Calculated properties

crystal	method	shortest Ir-Ir contact [Å]
the Σ3 (112)[1-10] symmetric tilt grain boundary in fcc Ir	DFT-r2SCAN	2.62